Task: estimate the r2SCAN result for olivine-type calcium thiosilicate(010) surface (terminated by half a plane of Ca, with S beneath, from the bulk band edges).
Answer: electron affinity χ 1.8 eV

Q: What does r2SCAN give for RbAuO(001) surface (I4/mmm, tetragonal) (RbAuO-terminated, with RbAuO beneath, from the bulk band edges)?
A: The electron affinity χ is 2.1 eV.

Task: estimate the r2SCAN result for B1 chromium nitride(111) surface (terminated by half a plane of Cr, with N beneath, from the bulk band edges).
Answer: electron affinity χ 4.0 eV

Task: estimate the r2SCAN result for CsTaB<sub>2</sub>O<sub>6</sub>(010) surface (Pmn2<sub>1</sub>, orthorhombic) (O-terminated, with Cs and Ta beneath, from the bulk band edges).
Answer: electron affinity χ 1.9 eV

Q: What does r2SCAN give for the (31-1) surface of Ba2Hf3O8 (C2/m) (ending in O over O and Hf, from the bulk band edges)?
A: The electron affinity χ is 1.5 eV.

Task: estimate the HSE06 result for Ag<sub>2</sub>CuAsS<sub>4</sub>(001) surface (I-4, tetragonal) (terminated by Ag (out of AgCu), with 2 S beneath, from the bulk band edges).
Answer: electron affinity χ 4.2 eV

Q: What does r2SCAN+rVV10 give for chalcopyrite InAlAs<sub>2</sub>(101) surface (terminated by half a plane of As, with In beneath, from the bulk band edges)?
A: The electron affinity χ is 3.8 eV.

Task: estimate the HSE06 result for CaGa<sub>2</sub>As<sub>2</sub>(10-11) surface (R-3m, rhombohedral) (Ga-terminated, with As beneath, from the bulk band edges).
Answer: electron affinity χ 2.9 eV

Q: What does r2SCAN give for CoGeTe(001) surface (Pbca, orthorhombic) (Te-terminated, with Co beneath, from the bulk band edges)?
A: The electron affinity χ is 4.7 eV.

Task: estimate the HSE06 result for the (001) surface of Li3Ba2TaN4 (C2/c) (ending in Li over BaN, from the bulk band edges).
Answer: electron affinity χ 0.0 eV

Task: estimate the r2SCAN result for the (11-20) surface of La2MgGeO6 (R-3) (ending in O over O and O, from the bulk band edges).
Answer: electron affinity χ 1.8 eV

Q: What does r2SCAN+rVV10 give for Cd<sub>4</sub>TeSe<sub>2</sub>S(001) surface (I-42m, tetragonal) (terminated by half a plane of Cd, with TeS beneath, from the bulk band edges)?
A: The electron affinity χ is 4.5 eV.

Task: estimate the HSE06 result for BaRuO<sub>4</sub>F(001) surface (P-1, triclinic) (terminated by 2 O, with Ru beneath, from the bulk band edges).
Answer: electron affinity χ 4.9 eV

Q: What does r2SCAN give for a (111) slab of SrZrF<sub>6</sub> (strontium hexafluorozirconate) (Cmme, orthorhombic) (terminated by F (out of SrF), with F, F, Sr (out of SrF) and ZrF beneath, from the bulk band edges)?
A: The electron affinity χ is 2.4 eV.

Q: What does HSE06 give for CuZn<sub>3</sub>O(PO<sub>4</sub>)<sub>2</sub>(11-1) surface (C2/m, monoclinic) (O-terminated, with O (out of ZnO), Zn (out of ZnO) and P beneath, from the bulk band edges)?
A: The electron affinity χ is 4.2 eV.

Q: What does r2SCAN+rVV10 give for Ba<sub>3</sub>Al<sub>2</sub>P<sub>4</sub>(011) surface (Pnma, orthorhombic) (Ba-terminated, with P beneath, from the bulk band edges)?
A: The electron affinity χ is 1.4 eV.